DFT results

* TiCoAs (space group Pnma): r2SCAN ρ 7.57 g/cm³, energy relative to competing phases 95 meV per atom, cohesive energy 4.86 eV per atom, electronic density of states at the Fermi level N(EF) 0.19 per eV per atom
* ThTeIF (space group P2₁/m, No. 11): r²SCAN+D4 formation energy from the elements -2.37 eV per atom